First-principles data

(O2)FeF6 in P-1 / r²SCAN+rVV10 shifted to the HSE06 gap / n(0): 1.97 / optical permittivity ε_opt: 3.92 / real refractive index (589 nm): 2.13 / long-wavelength refractive-index anisotropy: 0.422 / birefringence at 589 nm: 0.619 / photon energy at which the direct absorption coefficient reaches 1 μm⁻¹: 2.75 eV
La7HgBr12 in R-3 / r²SCAN+rVV10 shifted to the HSE06 gap / n(0): 4.91 / photon energy at which the direct absorption coefficient reaches 10 μm⁻¹: 1.04 eV
TlAgTiF6 in P3 / r²SCAN shifted to the HSE06 gap / n(0): 1.69 / optical permittivity ε_opt: 2.86 / real refractive index (589 nm): 1.72 / long-wavelength refractive-index anisotropy: 0.024 / birefringence at 589 nm: 0.027 / νd: 35
Ti3TeCl7 in P3m1 / r²SCAN+U+rVV10 shifted to the HSE06 gap / n(0): 2.13 / optical permittivity ε_opt: 4.53 / real refractive index (589 nm): 2.37 / long-wavelength refractive-index anisotropy: 0.138 / birefringence at 589 nm: 0.337 / photon energy at which the direct absorption coefficient reaches 1 μm⁻¹: 2.36 eV